crystal	case	theory	length of the newly formed Cu-O bond in the product [Å]
m-HfO2(-111) surface with mixed hydroxylation, 2.3 bridging and 2.3 terminal OH per nm²	reaction O-H* + Cu(dmap)2 → O-Cu(dmap)* + Hdmap (first ligand exchange; dmap = 1-dimethylamino-2-propoxo), periodic surface cell, 1.31 nm²	r2SCAN+rVV10	1.76